r2SCAN ΔSCF on r2SCAN+rVV10 geometries run on bare Pd(111), surface Pd atom (bonded to 9 Pd, and to N of the adsorbate; 0.1 Å above the adsorbate-free surface's top heavy atom; one of 2 alike) beside the adsorbed product of the step N2H4 → NHNH2* + H* (N2H4 dissociates at a bond to H), coverage 0.95 per nm² (remark: the product may have lower forms) finished: Pd 3d5/2 core-level binding energy relative to EF (calibrated against one experimental peak) = 335.57 eV, palladium 3d5/2 core-electron binding energy shift (ΔCEBE) from the same level in the substrate = 0.48 eV, initial-state contribution to the Pd 3d5/2 core-level shift relative to the substrate peak = 0.30 eV, final-state (screening) contribution to the Pd 3d5/2 binding energy shift from the substrate line = 0.18 eV